Computed values

r2SCAN predicts that Y₃Mg₇Pt₄ (C2/m, No. 12) has an intraband plasma frequency of 3.77 eV, a root-mean-square Fermi velocity of 4.57 ×10⁵ m/s, a resistivity–mean free path product (ρλ) of 17.3 ×10⁻¹⁶ Ω m², a lowest plasma frequency ωp of 2.96 eV, a largest principal plasma frequency of 4.79 eV and a resistivity–mean free path product along the best axis of 11.0 ×10⁻¹⁶ Ω m².